Calculated properties

| compound | space group | system | theory | atomic volume [Å^3/atom] |
|---|---|---|---|---|
| GaAlP2 | P-4m2 | -0.8% uniaxial strain along [100] | GFN1-xTB (tight binding) | 21.8 |
| Ag$_{2}$HN | R3m | - | PBE+D3(BJ) | 13.1 |
| Pb$_{2}$HfTiO$_{6}$ | P4/mmm | pressure: 10 GPa | DFT-PBEsol | 12.4 |
| Sn2S3Te | C2 | at 1 GPa | DFT-r2SCAN | 29.9 |